Simulation summary

Crystal	Space group	Functional	Heat of formation [eV/atom]
Y4PAsBiSb	P2/m	MACE-MPA-0 (machine-learned potential)	-1.29
MgGeS2	R-3m	PBEsol	-0.84